When the gas-phase dissociative electron attachment e⁻ + NiH(dmap) → NiH + dmap⁻ (dmap: 1-dimethylamino-2-propoxo) is calculated with r2SCAN-D4//ωB97X-D3(BJ) (remark: not checked against measurements), the thermochemical threshold energy at 0 K is 2.19 eV.